Calculated properties

| crystal | case | method | density of states N(E) averaged over approximately EF ± 0.2 eV [states/eV per atom] |
|---|---|---|---|
| B1 ZrN (110) | 9.7 Å slab | optB86b-vdW | 0.415 |